DFT results

- 4H-SiC, Fe<sub>Si</sub>, 4H polytype, charge -2, spin 2, on the hexagonal site of Si, about Cs symmetry, nucleus: Fe with 4 C at 2.04 to 2.05 Å, part of the defect and with the most spin: hybrid DFT (HSE06) (remark: transition-metal guests' couplings missed their lab check; sensitive to the k-mesh; the orbital term is left out, and may be large) isotropic component of the ⁵⁷Fe A tensor -10.1 MHz, ⁵⁷Fe dipolar hyperfine parameter A<sub>dip</sub> (A∥ = A<sub>iso</sub> + 2A_dip) 5.41 MHz
- diamond cubic Si [Fd-3m], interstitial Fe next to interstitial H, charge 0, spin 3/2, about Cs symmetry, nucleus: Fe with 9 Si at 2.39 to 2.88 Å, part of the defect and with the most spin: DD-PBE0 on HSE06 geometries (remark: transition-metal guests' couplings missed their lab check; the orbital term is left out, and may be large) isotropic component of the ⁵⁷Fe A tensor -12.0 MHz, ⁵⁷Fe dipolar hyperfine parameter A<sub>dip</sub> (A∥ = A<sub>iso</sub> + 2A_dip) -2.34 MHz
- sapphire (Al<sub>2</sub>O<sub>3</sub>), Fe<sub>Al</sub>, charge -2, spin 3/2, about C3 symmetry, nucleus: Fe with 6 O at 2.02 to 2.29 Å, part of the defect and with the most spin: PBEsol on HSE06 geometries (remark: transition-metal guests' couplings missed their lab check; the orbital term is left out, and may be large) isotropic component of the ⁵⁷Fe A tensor -15.6 MHz, ⁵⁷Fe dipolar hyperfine parameter A<sub>dip</sub> (A∥ = A<sub>iso</sub> + 2A_dip) 2.43 MHz
- wurtzite GaN [P63mc], interstitial Fe, charge +2, spin 2, about Cs symmetry, nucleus: Fe with 3 N at 1.93 to 2.08 Å and 6 Ga at 2.31 to 2.60 Å, part of the defect and with the most spin: hybrid DFT (HSE06) (remark: transition-metal guests' couplings missed their lab check; the orbital term is left out, and may be large) isotropic component of the ⁵⁷Fe A tensor -15.3 MHz, ⁵⁷Fe dipolar hyperfine parameter A<sub>dip</sub> (A∥ = A<sub>iso</sub> + 2A_dip) 5.16 MHz